Calculated properties

## gas-phase protolysis SiH(N(CH3)2)(NH2)2 + NH3 → Si(N(CH3)2)(NH2)3 + H2
PBE0-D3(BJ)//ωB97X-D3(BJ) results
heat of reaction ΔH at 298 K: -54.3 kJ mol⁻¹

## the gas-phase protolysis ScCp2Cl + N2H4 → Sc(NH2NH)CpCl + CpH
r2SCAN-D4//ωB97X-D3(BJ) results
remark: the same calculation in ωB97M-V missed its lab check on transition metals' reaction enthalpies
heat of reaction ΔH at 298 K: 47.5 kJ mol⁻¹

## gas-phase oxidative addition of CH3OH to [Rh(acac)(cod)] to give [RhH(CH3O)(acac)(cod)], acac: acetylacetonate, cod: 1,5-cyclooctadiene
PW6B95-D3(BJ)//ωB97X-D3(BJ) results
remark: the same calculation in ωB97M-V missed its lab check on transition metals' reaction enthalpies; a species has a lower, rearranged form
heat of reaction ΔH at 298 K: 102.0 kJ mol⁻¹

## exchange reaction WOCl4(g) + Ga(CH3)3(g) → WO(CH3)Cl3(g) + Ga(CH3)2Cl(g)
PW6B95-D3(BJ)//ωB97X-D3(BJ) results
remark: not checked against measurements
heat of reaction ΔH at 298 K: -47.6 kJ mol⁻¹

## gas-phase reaction Mo(MeCp)(CO)(NO) + Si(CH3)(OSiH3)3 → Mo(Si(OSiH3)3)(MeCp)(CH3)(CO)(NO), second reactant: a molecular model of a methyl; surface modeled: a low-k organosilicate
PW6B95-D3(BJ)//ωB97X-D3(BJ) results
remark: not checked against measurements; the path may end in a higher isomer of the product
heat of reaction ΔH at 298 K: -66.6 kJ mol⁻¹

## gas-phase protolysis Ru(CH3)Cp(CO)2 + HCl → Ru(CH3)Cl(CO)2 + CpH
ωB97M-V//ωB97X-D3(BJ) results
remark: this method missed its lab check on transition metals' reaction enthalpies
heat of reaction ΔH at 298 K: 124.8 kJ mol⁻¹
Gibbs free energy of reaction at 100 °C and 1 bar: 103.6 kJ mol⁻¹
Gibbs free energy of reaction at 200 °C and 1 bar: 98.1 kJ mol⁻¹
Gibbs free energy of reaction at 300 °C and 1 bar: 92.7 kJ mol⁻¹
Gibbs free energy of reaction at 400 °C and 1 bar: 87.5 kJ mol⁻¹

## gas-phase silylation Ni(Me-amd)2 + Si2H6 → Ni(Me-amd)(SiH3) + SiH3N(C(CH3)(NCH3))(CH3), Me-amd: N,N'-dimethylacetamidinate
r2SCAN-D4//ωB97X-D3(BJ) results
remark: not checked against measurements
heat of reaction ΔH at 298 K: 75.3 kJ mol⁻¹

## exchange reaction RhCl(PF3)2(g) + SiH(CH3)3(g) → RhH(PF3)2(g) + SiCl(CH3)3(g)
ωB97M-V//ωB97X-D3(BJ) results
remark: not checked against measurements
heat of reaction ΔH at 298 K: -25.0 kJ mol⁻¹
Gibbs free energy of reaction at 100 °C and 1 bar: -26.9 kJ mol⁻¹
Gibbs free energy of reaction at 200 °C and 1 bar: -28.0 kJ mol⁻¹
Gibbs free energy of reaction at 300 °C and 1 bar: -29.2 kJ mol⁻¹
Gibbs free energy of reaction at 400 °C and 1 bar: -30.6 kJ mol⁻¹

## gas-phase abstraction reaction of Cl atoms with Al(C2H5)3 to give Al(C2H4)(C2H5)2 and HCl
PW6B95-D3(BJ)//ωB97X-D3(BJ) results
heat of reaction ΔH at 298 K: -80.6 kJ mol⁻¹

## exchange reaction RuOF4(g) + SiH2Cl2(g) → RuH(O)F3(g) + SiHCl2F(g)
PBE0-D3(BJ)//ωB97X-D3(BJ) results
remark: not checked against measurements; a species has a lower, rearranged form
heat of reaction ΔH at 298 K: -173.3 kJ mol⁻¹

## gas-phase reaction Zn(C2H5)2 → Zn(CH3CH) + C2H6
rev-vdW-DF2//PBE0-D3(BJ) results
remark: not checked against measurements
ΔH_rxn at 298 K: 237.3 kJ mol⁻¹

## the gas-phase ligand exchange MoHCp(CO)3 + AlCl3 → MoHCl(CO)3 + AlCpCl2
PBE0-D3(BJ)//ωB97X-D3(BJ) results
remark: not checked against measurements
heat of reaction ΔH at 298 K: 174.6 kJ mol⁻¹

## exchange reaction WBr5(g) + AlH(CH3)2(g) → WHBr4(g) + Al(CH3)2Br(g)
ωB97M-V//ωB97X-D3(BJ) results
remark: not checked against measurements; strong spin-orbit coupling is left out
heat of reaction ΔH at 298 K: -101.6 kJ mol⁻¹
Gibbs free energy of reaction at 100 °C and 1 bar: -105.1 kJ mol⁻¹
Gibbs free energy of reaction at 200 °C and 1 bar: -105.7 kJ mol⁻¹
Gibbs free energy of reaction at 300 °C and 1 bar: -106.2 kJ mol⁻¹
Gibbs free energy of reaction at 400 °C and 1 bar: -106.7 kJ mol⁻¹

## gas-phase oxidative addition of H2 to Ir(CH2CHCH2)(CO)3 to form IrH2(CH2CHCH2)(CO)3
PW6B95-D3(BJ)//ωB97X-D3(BJ) results
remark: the same calculation in ωB97M-V missed its lab check on transition metals' reaction enthalpies
heat of reaction ΔH at 298 K: 0.0 kJ mol⁻¹

## oxidative addition of H2S to Rh(acac)(CO) to form RhH(acac)(SH)(CO) in the gas phase, acac: acetylacetonate
PW6B95-D3(BJ)//ωB97X-D3(BJ) results
remark: the same calculation in ωB97M-V missed its lab check on transition metals' reaction enthalpies
heat of reaction ΔH at 298 K: -106.7 kJ mol⁻¹

## gas-phase oxidative addition of SiH2Cl2 to Rh(CH2CHCH2)(CO) to form Rh(CH2CHCH2)(SiH2Cl)Cl(CO)
ωB97M-V//ωB97X-D3(BJ) results
remark: this method missed its lab check on transition metals' reaction enthalpies; an atom bridges the metal and another atom in the product
heat of reaction ΔH at 298 K: -104.4 kJ mol⁻¹
Gibbs free energy of reaction at 100 °C and 1 bar: -38.1 kJ mol⁻¹
Gibbs free energy of reaction at 200 °C and 1 bar: -19.9 kJ mol⁻¹
Gibbs free energy of reaction at 300 °C and 1 bar: -1.7 kJ mol⁻¹
Gibbs free energy of reaction at 400 °C and 1 bar: 16.2 kJ mol⁻¹

## addition channel of the gas-phase OsO4 + HF reaction leading to OsO3(OH)F
PW6B95-D3(BJ)//ωB97X-D3(BJ) results
remark: not checked against measurements
heat of reaction ΔH at 298 K: 56.2 kJ mol⁻¹

## the gas-phase protolysis Nb(N(CH3)2)5 + CH3OH → Nb(N(CH3)2)4(CH3O) + HN(CH3)2
PW6B95-D3(BJ)//ωB97X-D3(BJ) results
remark: the same calculation in ωB97M-V missed its lab check on transition metals' reaction enthalpies
heat of reaction ΔH at 298 K: -49.9 kJ mol⁻¹

## exchange reaction Ga(C2H5)3(g) + GeH4(g) → GaH(C2H5)2(g) + GeH3CH2CH3(g)
CCSD(T)//ωB97X-D3(BJ) results
remark: not checked against measurements
heat of reaction ΔH at 298 K: 2.3 kJ mol⁻¹

## bimolecular gas-phase abstraction step SiCl3 + ZrF4 → SiCl3F + ZrF3
CCSD(T)//ωB97X-D3(BJ) results
remark: the same calculation in ωB97M-V missed its lab check on transition metals' reaction enthalpies
heat of reaction ΔH at 298 K: 5.2 kJ mol⁻¹

## gas-phase oxidative addition Ru(cymene) + Si2H6 → Ru(cymene)(SiH3)2, cymene: p-cymene
PBE0-D3(BJ)//ωB97X-D3(BJ) (ωB97X-V for some structures) results
remark: the same calculation in ωB97M-V missed its lab check on transition metals' reaction enthalpies; a species has a lower, rearranged form; a species is a high-lying triplet, not what would really form
heat of reaction ΔH at 298 K: -177.6 kJ mol⁻¹

## gas-phase proton-transfer reaction Ir(OH)3F3 + H2O → Ir(OH)4F2 + HF
PBE0-D3(BJ)//ωB97X-D3(BJ) results
remark: the same calculation in ωB97M-V missed its lab check on transition metals' reaction enthalpies; strong spin-orbit coupling is left out
heat of reaction ΔH at 298 K: 0.0 kJ mol⁻¹

## oxidative addition of CH3CH2I to Rh(acac)(cod) in the gas phase, giving Rh(C2H5)(acac)(cod)I, acac: acetylacetonate, cod: 1,5-cyclooctadiene
r2SCAN-D4//ωB97X-D3(BJ) results
remark: the same calculation in ωB97M-V missed its lab check on transition metals' reaction enthalpies
heat of reaction ΔH at 298 K: 3.2 kJ mol⁻¹

## gas-phase reaction CF2C(OH)CHC(CF3)OH → CF2C(O)CHC(CF3)OH + H
ωB97M-V//PBE0-D3(BJ) results
remark: not checked against measurements
ΔH_rxn at 298 K: 297.1 kJ mol⁻¹

## bimolecular gas-phase abstraction step NH2 + Nb(CH3O)5 → NH3 + Nb(CH3O)4(HCHO)
PBE0-D3(BJ)//ωB97X-D3(BJ) results
remark: the same calculation in ωB97M-V missed its lab check on transition metals' reaction enthalpies
heat of reaction ΔH at 298 K: -65.0 kJ mol⁻¹

## gas-phase proton-transfer reaction SiCl(CH3)2(OH) + H2O → SiCl(CH3)(OH)2 + CH4
r2SCAN-D4//ωB97X-D3(BJ) results
heat of reaction ΔH at 298 K: -113.6 kJ mol⁻¹

## bimolecular gas-phase abstraction step CH3 + Nb(CH3O)5 → CH4 + Nb(CH3O)4(HCHO)
r2SCAN-D4//ωB97X-D3(BJ) results
remark: the same calculation in ωB97M-V missed its lab check on transition metals' reaction enthalpies
heat of reaction ΔH at 298 K: -56.3 kJ mol⁻¹

## gas-phase protolysis Ni(tmeda)Cl2 + CH3CH(CH3)OH → Ni(CH3CH(CH3)O)(tmeda)Cl + HCl, tmeda: tetramethylethylenediamine
ωB97M-V//ωB97X-D3(BJ) results
remark: this method missed its lab check on transition metals' reaction enthalpies
heat of reaction ΔH at 298 K: 94.8 kJ mol⁻¹
Gibbs free energy of reaction at 100 °C and 1 bar: 109.8 kJ mol⁻¹
Gibbs free energy of reaction at 200 °C and 1 bar: 114.5 kJ mol⁻¹
Gibbs free energy of reaction at 300 °C and 1 bar: 119.2 kJ mol⁻¹
Gibbs free energy of reaction at 400 °C and 1 bar: 124.0 kJ mol⁻¹

## gas-phase oxidative addition of Si2H6 to RhH(CO)3 to form RhH(SiH3)2(CO)3
ωB97M-V//ωB97X-D3(BJ) results
remark: this method missed its lab check on transition metals' reaction enthalpies
heat of reaction ΔH at 298 K: -108.6 kJ mol⁻¹
Gibbs free energy of reaction at 100 °C and 1 bar: -44.1 kJ mol⁻¹
Gibbs free energy of reaction at 200 °C and 1 bar: -26.2 kJ mol⁻¹
Gibbs free energy of reaction at 300 °C and 1 bar: -8.4 kJ mol⁻¹
Gibbs free energy of reaction at 400 °C and 1 bar: 9.3 kJ mol⁻¹

## gas-phase abstraction Ru(EtCp)(dmpd) + F → Ru(CH3C(CH2)CHC(CH2)CH2)(EtCp) + HF, dmpd: 2,4-dimethylpentadienyl
ωB97M-V//ωB97X-D3(BJ) results
remark: this method missed its lab check on transition metals' reaction enthalpies
heat of reaction ΔH at 298 K: -164.1 kJ mol⁻¹
Gibbs free energy of reaction at 100 °C and 1 bar: -173.0 kJ mol⁻¹
Gibbs free energy of reaction at 200 °C and 1 bar: -175.0 kJ mol⁻¹
Gibbs free energy of reaction at 300 °C and 1 bar: -176.9 kJ mol⁻¹
Gibbs free energy of reaction at 400 °C and 1 bar: -178.8 kJ mol⁻¹

## gas-phase abstraction Ti(N(CH3)2)2Cl2 + O → Ti(CH3NCH2)(N(CH3)2)Cl2 + OH
PBE0-D3(BJ)//ωB97X-D3(BJ) results
remark: the same calculation in ωB97M-V missed its lab check on transition metals' reaction enthalpies
heat of reaction ΔH at 298 K: -98.5 kJ mol⁻¹

## gas-phase proton-transfer reaction Nb(CH3O)3F2 + CH3OH → Nb(CH3O)4F + HF
ωB97M-V//ωB97X-D3(BJ) results
remark: this method missed its lab check on transition metals' reaction enthalpies
heat of reaction ΔH at 298 K: 30.0 kJ mol⁻¹
Gibbs free energy of reaction at 100 °C and 1 bar: 36.5 kJ mol⁻¹
Gibbs free energy of reaction at 200 °C and 1 bar: 38.8 kJ mol⁻¹
Gibbs free energy of reaction at 300 °C and 1 bar: 41.0 kJ mol⁻¹
Gibbs free energy of reaction at 400 °C and 1 bar: 43.1 kJ mol⁻¹